DFT results

| Formula | Symmetry | Case | Theory | Result | expt. |
|---|---|---|---|---|---|
| MgAgAl4 | C2/m | +0.8% biaxial strain in the (001) plane | HSE06 | lowest zone-center optical phonon frequency (negative if imaginary) 75.40 cm-1 | - |
| theta-Al2O3 | - | - | HSE06 | calculated minimum vertical band gap 6.878 eV | Al2O3 (sapphire, R-3c): band gap = 9.0 eV (300 K) |